RuO4(ads) → RuO3(ads) + O(ads) on Ru(0001) at a NH precoverage of 7.9 nm⁻², slab area 1.02 × 10⁻¹⁴ cm² per cell; harmonic transition-state theory on RPBE//rev-vdW-DF2 (remark: the layer rearranges into a higher form than its reference, and a lower one may exist; an adsorbed state may be short-lived; may be too fast, as any rise to the separated fragments isn't counted); log10 of the forward rate constant in s⁻¹ (200 °C) 13.0; log10 of the forward rate constant in s⁻¹ (300 °C) 13.1; log10 of the forward rate constant in s⁻¹ (400 °C) 13.1